Simulation summary

La3ZnIn2 intermetallic [P4/mmm], (110)-oriented surface, thickness t = 10.6 Å
functional: HSE03+SOC
calculated band gap Eg: 0.0 eV

Ni5Cu2 intermetallic [C2/m]
functional: PBEsol
E_f: 0.0 eV/atom

AlBP2 [Pmn2_1], Zn_Al center, site fraction 1/8
functional: r2SCAN
a-axis lattice constant: 3.414 Å
unit-cell parameter b: 6.365 Å
c: 5.748 Å
average distance from the dopant site to its 4 nearest neighbors: 2.309 Å
ΔV_atom/V_atom: -0.927 %

Y2Sc5InN8 (yttrium scandium indium nitride) [P4/mmm], v_Y[0] center (site 2 of 2), 32-atom supercell
functional: r2SCAN
calculated maximum gap around the Fermi energy: 1.106 eV
calculated E_gap (HOMO-LUMO): 0.000 eV

ScInGaN3 (scandium indium gallium nitride) [Cc], v_In[0] center, 36-atom supercell
functional: LDA
total spin moment per cell: 3.001 Bohr magnetons
maximum site-projected spin moment: 0.464 Bohr magnetons

β-TaNO [P21/c], Cu substituting for Ta, 1 in 8
functional: PBEsol
remark: doubtful
substitution energy E_sub: 9.8 eV

ZrCuGaGe (zirconium copper gallium germanide) [P4/nmm]
functional: optPBE-vdW
mean density of states in a window of roughly ±0.4 eV centred on EF: 0.503 states/eV per atom

Sc5Co2Ag intermetallic [Fmmm], Cd_Ag center, site fraction 1/4
functional: vdW-DF3-opt1
mean density of states in a window of roughly ±0.4 eV centred on EF: 1.012 states/eV per atom

BiCdClS2 [C2/m]
functional: r²SCAN+D3(BJ)
E_f: -0.9 eV/atom

AlC2Hf4Se [P-6m2], Se_C[0] center, 32-atom supercell
functional: r2SCAN
mean density of states in a window of roughly ±0.4 eV centred on EF: 0.258 states/eV per atom

TiW2Al5 intermetallic [P4/mmm], Al_Ti[0] center, 32-atom supercell
functional: r²SCAN+SOC
mean density of states in a window of roughly ±0.4 eV centred on EF: 0.524 states/eV per atom

Mg2SnSiAs4 [I-4], (100) surface, 15.0 Å film
functional: HISS
calculated minimum direct band gap: 1.805 eV